SrPt$_{2}$InSb in P2$_{1}$/m, (010) surface plane, film 6.8 angstroms in thickness by HISS+SOC (remark: doubtful: it includes the strain energy of another functional's geometry) → specific surface energy 0.92 J/m^2
BaAgZn$_{2}$ in R$\bar{3}$m, (11$\bar{2}$0) surface plane, film 6.7 angstroms in thickness by r2SCAN → specific surface energy 0.70 J/m^2
Ba$_{3}$RhC$_{3}$N$_{3}$ in P6$_{3}$/m, (0001) surface plane, film 5.7 angstroms in thickness by r²SCAN+SOC (remark: doubtful: it includes the strain energy of another functional's geometry) → specific surface energy 0.55 J/m^2
Fr2HgF2Cl2 in I4/mmm, (100) surface, 5.0 Å film by PET-MAD-S 1.6 (machine-learned potential) → specific surface energy 0.26 J/m^2
In$_{2}$ZrTe$_{3}$ in C2/m, (010) surface plane, film 19.2 angstroms in thickness by PBEsol → specific surface energy 0.58 J/m^2
RhGe$_{4}$ in P3$_{1}$21, (10$\bar{1}$0) surface plane, film 3.6 angstroms in thickness by WC (remark: doubtful: it includes the strain energy of another functional's geometry) → specific surface energy 1.11 J/m^2
Cd3O2Cl2 in P21/c, (010) surface, 10.1 Å film by r²SCAN+D4 (remark: doubtful: it includes the strain energy of another functional's geometry) → specific surface energy 0.75 J/m^2
LaPt$_{4}$CuGa$_{2}$ in R$\bar{3}$m, (11$\bar{2}$0) surface plane, film 8.5 angstroms in thickness by BEEF-vdW (remark: doubtful: it includes the strain energy of another functional's geometry) → specific surface energy 1.17 J/m^2